Simulation summary

PBEsol predicts that BaTiF6 (R-3m) has a heat of formation of -3.69 eV/atom.
PBEsol predicts that trigonal Nb2C (P-3m1) (-1% (11-20) biaxial strain) has an atomic volume of 13.6 Å3/atom.
PET-OMAD-S (machine-learned potential) predicts that cubic CaLi2Ge (Fm-3m) has an atomic volume of 17.5 Å3/atom.
GFN1-xTB (tight binding) gives AgCu7 (P-6m2) an atomic volume of 16.0 Å3/atom.
HSE06 predicts that tetragonal SnGaIr2Fe4 (P-4m2) (in the Fe4Ir2GaGe lattice) has a net magnetization of 1.53 μB/atom.
r2SCAN predicts that orthorhombic CoCsS2 (Immm) has a near-Fermi-level density of states (DOS, window half-width ≈ 0.2 eV) of 0.416 states/eV per atom, a near-EF spin polarization of 58.78 % and a maximum local spin moment of 2.465 μ_B.
PET-MAD-S 1.6 (machine-learned potential) gives orthorhombic Zn3BeTeS3 (Ima2) a bulk elastic modulus of 69 GPa.
r2SCAN predicts that orthorhombic Al5B2P5As2 (Imm2) has a calculated density of 2.965 g/cm^3, a ⟨dNN⟩ of 2.257 Å, a unit-cell edge length a of 3.683 Å, a b-axis length of 3.696 Å, a c lattice constant of 37.96 Å and an average distance from the Al site to its 4 nearest neighbors of 2.354 Å.
vdW-DF-cx gives Hf2NiCu3AlGa (P3m1) (+0.75% biaxial strain in the (0001) plane) a near-Fermi-level density of states (DOS, window half-width ≈ 0.4 eV) of 0.437 states/eV per atom.
r2SCAN gives trigonal CuTlBrI (P3m1) a calculated density of 5.535 g/cm^3, a ⟨dNN⟩ of 2.679 Å, a unit-cell edge length a of 4.329 Å, a c lattice constant of 8.777 Å and an average distance from the Tl site to its 4 nearest neighbors of 3.243 Å.
PBEsol predicts that C40 MoSi2 (-1.5% [11-20] uniaxial strain) has a strong-absorption onset (α = 10 μm⁻¹) of 1.229 eV, a spectral reflectance at 589 nm of 55.62 %, a n at 589 nm of 5.133, an optical extinction coefficient at a wavelength of 589 nm of 2.942, a n at 193 nm of 2.159 and an optical extinction coefficient at a wavelength of 193 nm of 3.687. Measurements on unstrained MoSi2 (C11b, I4/mmm) find a refractive index of 4.781 (single crystal, at 619.9 nm, along c, ellipsometry).
r2SCAN predicts that BaFe2Ga5 (Immm) has a net magnetization of 0.56 μB/atom.